When an ordered monolayer of the phosphonic acid C12H11O3P (R-PO(OH)2 → RPO3H* + H*, R = biphenyl-4-yl, H* on a surface anion) on pristine GaN(10-10) (3.04 molecules per nm², 1 per cell) is calculated with r²SCAN+rVV10 on rev-vdW-DF2 geometries (remark: not checked against measurements; protons moved, so the layer isn't quite the equation's product), the reaction energy per molecule (from the uncoated surface and the gas, negative if favourable) is -6.14 eV.